Computed values

compound	symmetry	method	CIE L*	a*	yellowness (b*)	CIELAB chroma C*
tetragonal Ag5 Ga4	I4/mmm	DFT (r2SCAN)	93	0.00	0.00	0.00